{"formula": "[Ga(SO3)(H2O)5]+ in aqueous media", "case": "octahedral, singlet, ligand bound by 1 O; ligand, in any protonation state: sulfite", "xc": "B3LYP-D4/C-PCM with no outer waters", "bond length from Ga to the ligand's O [Å]": 1.915, "shortest bond length from Ga to water [Å]": 2.001, "longest bond length from Ga to water [Å]": 2.034}